Simulation summary

Ti(OH)2 + F channel of gas-phase TiF(OH)2 dissociation; B2GP-PLYP-D3(BJ)//ωB97X-D3(BJ) (remark: not checked against measurements); energy required to break the bond at T = 0 K 6.32 eV
IrS2 + S channel of gas-phase IrS3 dissociation; B2GP-PLYP-D3(BJ)//ωB97X-D3(BJ) (remark: not checked against measurements); energy required to break the bond at T = 0 K 3.88 eV
the gas-phase dissociation SnClI3 → SnI3 + Cl; B2GP-PLYP-D3(BJ)//ωB97X-D3(BJ) (remark: not checked against measurements); energy required to break the bond at T = 0 K 3.32 eV
the gas-phase dissociation WCl5(SMe) → WCl4(SMe) + Cl; r2SCAN-D4//ωB97X-D3(BJ) (remark: not checked against measurements); energy required to break the bond at T = 0 K 2.12 eV
gas-phase dissociation PCl2(OEt) → PCl(OEt) + Cl; r2SCAN-D4//ωB97X-D3(BJ) (remark: not checked against measurements); energy required to break the bond at T = 0 K 3.54 eV
SiClBr2 + I channel of gas-phase SiClBr2I dissociation; ωB97M-V//ωB97X-D3(BJ) (remark: not checked against measurements); energy required to break the bond at T = 0 K 2.98 eV
TiCl + Br channel of gas-phase TiClBr dissociation; ωB97M-V//ωB97X-D3(BJ) (remark: not checked against measurements); energy required to break the bond at T = 0 K 4.29 eV
removal of NiPr2 from gaseous InH2(NiPr2) to leave InH2; ωB97M-V//ωB97X-D3(BJ) (remark: not checked against measurements); energy required to break the bond at T = 0 K 2.68 eV
AlCl + Br channel of gas-phase AlClBr dissociation; r2SCAN-D4//ωB97X-D3(BJ) (remark: not checked against measurements); energy required to break the bond at T = 0 K 2.70 eV
YF + F channel of gas-phase YF2 dissociation; B2GP-PLYP-D3(BJ)//ωB97X-D3(BJ) (remark: not checked against measurements); energy required to break the bond at T = 0 K 6.26 eV
removal of C2H4 from gaseous AuCl(C2H4) to leave AuCl; ωB97M-V//ωB97X-D3(BJ) (remark: not checked against measurements); energy required to break the bond at T = 0 K 2.00 eV
gas-phase dissociation WCl5(NEtMe) → WCl4(NEtMe) + Cl; B2GP-PLYP-D3(BJ)//ωB97X-D3(BJ) (remark: not checked against measurements); energy required to break the bond at T = 0 K 2.47 eV